First-principles data

Compound & Space group & System & Theory & WF [eV] \\
\hline
HfPt$_{2}$Au & P4/mmm, tetragonal & (110) surface plane, t$_{film}$ = 7.3 Å & LDA & 5.16 \\